PtZrSe2Te2 [No. 156] by rVV10 (remark: without LO-TO splitting) -> highest-frequency Γ mode without LO–TO splitting 223 1/cm
Cu2AuPSe4 [No. 121], keeping the AgCu2PSe4 lattice by PET-MAD-S 1.6+D3(BJ) (machine-learned potential) (remark: without LO-TO splitting) -> highest-frequency Γ mode without LO–TO splitting 352 1/cm